First-principles data

Task: estimate the r²SCAN result for a neutral O vacancy in Gd2TiO5 (Pnma) (site 4c at 0.27 0.25 0.38, O-rich).
Answer: defect formation enthalpy ΔHf 5.92 eV

Task: estimate the r²SCAN result for a neutral Ni monovacancy (V_{Ni}) in Ni5 Sc1 (P6/mmm, No. 191) (Wyckoff 2c, x = 1/3, y = 2/3, z = 0, Ni-rich growth).
Answer: defect formation enthalpy ΔHf 1.35 eV

Task: estimate the r²SCAN result for a neutral Er monovacancy (V_{Er}) in Co3 Er1 Si2 (Imma, No. 74) (erbium-rich environment).
Answer: defect formation enthalpy ΔHf 4.82 eV

Task: estimate the r2SCAN+rVV10 result for a neutral Sb monovacancy (V_{Sb}) in Bi1 S6 Sb3 (P2_1/m, No. 11) (Wyckoff 2e, x = 0.97, y = 0.25, z = 0.69, antimony-rich growth conditions).
Answer: defect formation enthalpy ΔHf 2.04 eV

Q: What does r2SCAN+rVV10 give for a neutral Te vacancy in Cu2HgSnTe3S (Cm) (site 4b at 0.13 0.25 0.77, Te-rich)?
A: The defect formation enthalpy ΔHf is 1.39 eV.

Task: estimate the r²SCAN result for a neutral Y vacancy in YRh2 (Fd-3m) (Y-rich).
Answer: defect formation enthalpy ΔHf 2.66 eV

Q: What does r2SCAN+rVV10 give for a neutral Sb monovacancy (V_{Sb}) in S6 Sb3 Sc1 (P2_1/m, No. 11) (Wyckoff 2e, x = 0.57, y = 0.25, z = 0.16, antimony-rich growth conditions)?
A: The defect formation enthalpy ΔHf is 1.79 eV.

Q: What does r²SCAN give for a neutral Ca monovacancy (V_{Ca}) in K2NiF4-type dicalcium silicate (I4/mmm, No. 139) (calcium-rich environment)?
A: The defect formation enthalpy ΔHf is 9.09 eV.

Task: estimate the r²SCAN result for a neutral Ge monovacancy (V_{Ge}) in high-temperature barium germanate (germanium-rich environment).
Answer: defect formation enthalpy ΔHf 7.96 eV

Q: What does r²SCAN give for a neutral Cr monovacancy (V_{Cr}) in chromium tetraphosphide (C2/c, No. 15) (chromium-rich environment)?
A: The defect formation enthalpy ΔHf is 2.45 eV.

Task: estimate the r²SCAN result for a neutral monovacancy (V_{Zr}) in omega-zirconium (Wyckoff 2d, x = 1/3, y = 2/3, z = 0.5, zirconium-rich growth).
Answer: defect formation enthalpy ΔHf 1.87 eV
When Zr (β (bcc), Im-3m) is measured, the vacancy formation energy is 1.75 eV.

Q: What does r2SCAN+rVV10 give for a neutral Te monovacancy (V_{Te}) in Bi2 Ge1 Te4 (R-3m, No. 166) (Wyckoff 6c, x = 0, y = 0, z = 0.13, tellurium-rich)?
A: The defect formation enthalpy ΔHf is 1.65 eV.

Q: What does r²SCAN give for a neutral Mn monovacancy (V_{Mn}) in D019 Mn3Ga (P6_3/mmc, No. 194) (manganese-rich environment)?
A: The defect formation enthalpy ΔHf is 1.04 eV.

Task: estimate the r2SCAN+rVV10 result for a neutral Ca monovacancy (V_{Ca}) in Ca2 Ga1 Pd1 (R3m, No. 160) (under Ca-rich growth conditions, 3a site at x = 0, y = 0, z = 0).
Answer: defect formation enthalpy ΔHf 2.05 eV

Task: estimate the r²SCAN result for a neutral Cu vacancy in ilmenite-type CuVO3 (R-3) (Cu-rich).
Answer: defect formation enthalpy ΔHf 0.41 eV

Q: What does r²SCAN give for a neutral S monovacancy (V_{S}) in wurtzite-kesterite Ag2ZnSiS4 (under S-rich growth conditions, 2a site at x = 0.41, y = 0.32, z = 0.27)?
A: The defect formation enthalpy ΔHf is 2.52 eV.